GGA-PBEsol predicts that Cu solute atom in the [001]-tilt Σ5 (310) symmetric grain boundary of bcc W (one solute atom per 0.79 nm²) (remark: the same calculation in r2SCAN missed its lab check) has a lowest segregation energy, referenced to a substitutional site in bulk W (negative values favour segregation) of -0.71 eV.